First-principles data

| Formula | Symmetry | Case | Method | Result |
|---|---|---|---|---|
| scandium tantalum nitride (ScTaN2) | P63/mmc | - | G0W0@r2SCAN | G0W0 electron lifetime at 2 eV 14.0 fs; hot-electron inelastic mean free path at 2 eV calculated with G0W0 5.6 nm; hot-electron inelastic mean free path at 5 eV calculated with G0W0 1.1 nm; G0W0 hole lifetime at 2 eV 17.6 fs; G0W0 hole inelastic mean free path at 2 eV 7.9 nm |
| CrB-type YSi | - | - | G0W0@r2SCAN | G0W0 electron lifetime at 2 eV 6.4 fs; hot-electron inelastic mean free path at 2 eV calculated with G0W0 4.1 nm; hot-electron inelastic mean free path at 5 eV calculated with G0W0 0.9 nm; G0W0 hole lifetime at 2 eV 7.7 fs; G0W0 hole inelastic mean free path at 2 eV 1.9 nm |
| Zr2Se3 | R-3 | start: r²SCAN | G0W0@r2SCAN | G0W0 electron lifetime at 2 eV 2.4 fs; hot-electron inelastic mean free path at 2 eV calculated with G0W0 0.6 nm; G0W0 hole lifetime at 2 eV 12.5 fs; G0W0 hole inelastic mean free path at 2 eV 3.9 nm; hot-electron inelastic mean free path at 5 eV calculated with G0W0 0.6 nm |
| HgGa2Al2 intermetallic | R-3m | - | G0W0@r2SCAN | G0W0 electron lifetime at 2 eV 14.4 fs; hot-electron inelastic mean free path at 2 eV calculated with G0W0 18.2 nm; hot-electron inelastic mean free path at 5 eV calculated with G0W0 3.7 nm; G0W0 hole lifetime at 2 eV 11.5 fs; G0W0 hole inelastic mean free path at 2 eV 13.8 nm |
| Ag2CdBi intermetallic | Pmm2 | - | G0W0@r2SCAN | G0W0 electron lifetime at 2 eV 14.3 fs; hot-electron inelastic mean free path at 2 eV calculated with G0W0 14.2 nm; hot-electron inelastic mean free path at 5 eV calculated with G0W0 2.8 nm; G0W0 hole lifetime at 2 eV 10.2 fs; G0W0 hole inelastic mean free path at 2 eV 8.5 nm |
| ScH3 | Fm-3m | - | G0W0@r2SCAN | G0W0 electron lifetime at 2 eV 3.6 fs; hot-electron inelastic mean free path at 2 eV calculated with G0W0 1.7 nm; hot-electron inelastic mean free path at 5 eV calculated with G0W0 0.4 nm; G0W0 hole lifetime at 2 eV 18.2 fs; G0W0 hole inelastic mean free path at 2 eV 20.8 nm |
| Ag2Au3In intermetallic | R32 | - | G0W0@r2SCAN | G0W0 electron lifetime at 2 eV 13.3 fs; hot-electron inelastic mean free path at 2 eV calculated with G0W0 15.5 nm; hot-electron inelastic mean free path at 5 eV calculated with G0W0 4.1 nm; G0W0 hole lifetime at 2 eV 16.6 fs; G0W0 hole inelastic mean free path at 2 eV 14.5 nm |
| hafnium boride (HfB4) | P4/mbm | start: r²SCAN | G0W0@r2SCAN | G0W0 electron lifetime at 2 eV 8.9 fs; hot-electron inelastic mean free path at 2 eV calculated with G0W0 3.3 nm; G0W0 hole lifetime at 2 eV 10.8 fs; G0W0 hole inelastic mean free path at 2 eV 7.4 nm; hot-electron inelastic mean free path at 5 eV calculated with G0W0 0.7 nm |